DFT results

formula; space group; system; method; average Fermi velocity [×10⁵ m/s]
tetragonal Cu4La5As4O4Cl2; I4/mmm; relaxed using the r2SCAN functional; r²SCAN+SOC; 4.97